Simulation summary

DFT (PBEsol) predicts that CdZn4S3Te2 (space group Imm2) has an incompressibility of 62 GPa.